Computed values

Task: estimate the GGA-PBE result for Ag2InSn in P-6m2.
Answer: atomic volume 22.2 Å³ per atom